Computed values

| Crystal | Method | Remark | Interfacial work of separation [J m⁻²] |
|---|---|---|---|
| LuPd (100)/LiTaO3 (11-20) | r2SCAN+rVV10 | this method failed a lab check: work of separation | 2.37 |